Calculated properties

Formula  Space group  System  Method  Remark  ΔHf [eV atom⁻¹]
Li2Cd2Ag  P4/m  -  WC  doubtful: it includes the strain energy of another functional's geometry  -0.25
Ti2WCu  P4/mmm  -  vdW-DF2  doubtful: it includes the strain energy of another functional's geometry  -0.04
Ag2SnSe3  Cmc21  -  r²SCAN+D3(BJ)-ATM  -  -0.27
In2Ga6As3PSb4  Fmm2  -  PET-OMat-S (machine-learned potential)  -  -0.19
CuZn3Ga  Cmcm  -  PET-MAD-S 1.6 (machine-learned potential)  -  -0.04
Sb4SiSe4S4  Imm2  -  HSE  -  -0.29
La6IrRhO14  C2/m  -  BLYP  doubtful: it includes the strain energy of another functional's geometry  -2.85
V3C  Cmcm  -  DFT-LDA  doubtful: it includes the strain energy of another functional's geometry  -0.38
RhPd3As8  R-3  -  SevenNet-0 (machine-learned potential)  -  -0.39
PdAg5  Cmmm  -  GGA-PBEsol  -  -0.04
Zr6CN2  P-31m  -  GGA-PBEsol  -  -1.11
WAlO4  Pmmm  -  LAK  doubtful: it includes the strain energy of another functional's geometry  -2.50
Co4PtNi8  C2/m  -  HSE  doubtful: it includes the strain energy of another functional's geometry  -0.13
NiAu2  I4/mmm  -  DFT-LDA  doubtful: it includes the strain energy of another functional's geometry  0.05
MgZn2S2Te  Imm2  -  HSE  -  -0.96
Ba2Cu3Se2O2  I4/mmm  -  GGA-PBEsol  -  -1.32
NbSn2S4Se2  C2/m  2D sheet, thickness 1 layer  r²SCAN+D3(BJ)  -  -0.61
MnAl6Si2  P-62m  -  BEEF-vdW  doubtful: it includes the strain energy of another functional's geometry  -0.04
Ti6C2O  P42/mnm  -  rMS-RPBEl  doubtful: it includes the strain energy of another functional's geometry  -1.06
Ti6SnSb2  P-62m  -  HSE  doubtful: it includes the strain energy of another functional's geometry  -0.44
In2Ga4PSb5  P3m1  -  SG4  -  -0.01
Mg2HgS3  Fdd2  -  r²SCAN-L  doubtful: it includes the strain energy of another functional's geometry  -1.11
HfZrTaSe6  Cm  -  HSE06+D3(BJ)  -  -1.29
Rb2CaZn2S4  C2/m  -  PET-OMat-S (machine-learned potential)  -  -1.25
V3SiGe5  C2  -  GGA-PBEsol  -  -0.31
In3GaAsSb3  R3m  -  vdW-DF3-opt2  doubtful: it includes the strain energy of another functional's geometry  -0.12
Pt2AgSe3  P-3m1  -  PET-OMat-S+D3(BJ) (machine-learned potential)  -  -0.28
HfP2O6F2  P-3m1  2D sheet, thickness 1 layer  DFT-LDA  doubtful: it includes the strain energy of another functional's geometry  -3.08
Cu4Al2InGaO8  C2/m  -  RPA@r²SCAN  -  -1.88
TiSn2Se6  C2/m  -  r²SCAN+D3(BJ)  -  -0.68
Rb2CuAuI4Br2  Fmmm  -  GGA-PBEsol  -  -0.89
Sr2RhPtN  P4/mmm  -  revTPSS  doubtful: it includes the strain energy of another functional's geometry  -0.46